Formula, Space group, Case, Theory, Electron affinity (EA) [eV]
Ge4S2SeTe, P2_1/m, "(010) facet, t_film = 5.9 Å", GGA-PBEsol, 4.2
MgHgS2, -, "(010) film, about 9 Å thick (on the ordered crystal's own axes), with Pb for the outermost Hg", HSE06 hybrid DFT, 4.6